Simulation summary

amorphous Ta2O5 surface at a coverage of 4.7 OH per nm², Al atom (in AlCl; bonded to Cl, and to 3 O of the surface) of the adsorbed product of the step O-H* + O-AlMeCl* → (O)2AlCl* + CH4 (earlier: AlMe2Cl monomer binds at O-H and loses Me as CH4), coverage 0.79 per nm² | r2SCAN+rVV10 (remark: one small patch, and a learned potential made the glass; the surface is metastable, as it has a lower form; the product may have lower forms) | bond length Al-Cl 2.11 Å | shortest bond length Al-O (to the surface) 1.75 Å | longest bond length Al-O (to the surface) 1.79 Å | height above the adsorbate-free surface's top heavy atom -0.5 Å